Simulation summary

Formula & Case & Theory & Remark & Theoretical band gap (counting any defect levels) [eV] \\
\hline
wurtzite GaN alloyed with Mg and Ge at 16.7% and 16.7% of the cation sites, respectively & fully relaxed Ga32Mg8Ge8N48 supercell, one special quasi-random structure & LDA & the same calculation in HSE06 missed its lab check & 1.35 \\